Task: estimate the DFT (PBE) result for Co4HfNbSi4 (space group Cmmm).
Answer: longest Hf bond length in the first coordination shell 3.050 Å

Q: What does DFT (PBEsol) give for hafnium vanadium nitride (Hf₂VN₃) (space group P2/m, No. 10) ((001) plane strained biaxially by +2.4%)?
A: The longest Hf bond length in the first coordination shell is 2.309 Å and the relative change in the (001) interplanar spacing is -1.846 %.

Task: estimate the DFT (PBE) result for HfNbGe2Si2 (space group C2) (-0.5% uniaxial strain along [010]).
Answer: longest Hf bond length in the first coordination shell 3.353 Å and mean transverse normal strain 0.057 %

Q: What does PBE+D3(BJ) give for hafnium zirconium tin sulfide (Hf₂ZrSnS₈) (space group P2/m, No. 10) ((001) plane strained biaxially by +2.4%)?
A: The longest Hf bond length in the first coordination shell is 2.573 Å and the relative change in the (001) interplanar spacing is -1.387 %.

Q: What does DFT (PBE) give for Hf₄CN₃ (space group Pmmm, No. 47) (under uniaxial strain of -1.2% in the [001] direction)?
A: The longest Hf bond length in the first coordination shell is 2.297 Å and the mean transverse normal strain is 0.294 %.

Task: estimate the DFT (PBEsol) result for HfGe₂Si₃N₈ (space group Cm, No. 8) (under uniaxial strain of +2.4% in the [001] direction).
Answer: longest Hf bond length in the first coordination shell 2.129 Å and mean transverse normal strain -0.443 %

Task: estimate the DFT (PBEsol) result for Hf2ZrTiO8 (space group Pm) (+3% biaxial strain in the (001) plane).
Answer: longest Hf bond length in the first coordination shell 2.391 Å and relative change in the (001) interplanar spacing -3.685 %

Task: estimate the DFT (r2SCAN) result for SnHf₂GeO₈ (space group Cmmm, No. 65) ((010) plane strained biaxially by +1.5%).
Answer: longest Hf bond length in the first coordination shell 2.084 Å

Task: estimate the DFT (PBE) result for intermetallic ZrHfCu₂ (space group Pmma, No. 51) (under 16 GPa).
Answer: longest Hf bond length in the first coordination shell 3.175 Å and volumetric change -10.12 %

Task: estimate the PBE+D3(BJ) result for HfGeTe₄ (space group Cmc2₁, No. 36).
Answer: longest Hf bond length in the first coordination shell 3.010 Å

Task: estimate the DFT (PBE) result for hafnium tungsten oxide (HfWO₄) (space group Pc, No. 7) ((010) plane strained biaxially by +0.8%).
Answer: longest Hf bond length in the first coordination shell 2.194 Å and relative change in the (010) interplanar spacing -0.730 %

Task: estimate the DFT (r2SCAN) result for hafnium titanium iridium silicide (HfTi₂IrSi₄) (space group Pm, No. 6) ((001) plane strained biaxially by +1.2%).
Answer: longest Hf bond length in the first coordination shell 2.810 Å and relative change in the (001) interplanar spacing -1.430 %

Task: estimate the DFT (PBEsol) result for hafnium titanium oxide (HfTi₃O₈) (space group C2/m, No. 12) (under uniaxial strain of -1.5% in the [010] direction).
Answer: longest Hf bond length in the first coordination shell 2.063 Å and mean transverse normal strain 0.510 %

Q: What does DFT (r2SCAN) give for hafnium zirconium nitride (HfZrN₂) (space group Pmmn, No. 59) ((001) plane strained biaxially by -1%)?
A: The longest Hf bond length in the first coordination shell is 2.249 Å and the relative change in the (001) interplanar spacing is 0.528 %.

Task: estimate the DFT (PBE) result for intermetallic Hf₃Zr₄Sn (space group Pmm2, No. 25) (under uniaxial strain of +1.5% in the [001] direction).
Answer: longest Hf bond length in the first coordination shell 3.284 Å and mean transverse normal strain -0.443 %

Q: What does DFT (PBE) give for hafnium tungsten oxide (HfWO₅) (space group Pmn2₁, No. 31)?
A: The longest Hf bond length in the first coordination shell is 2.128 Å.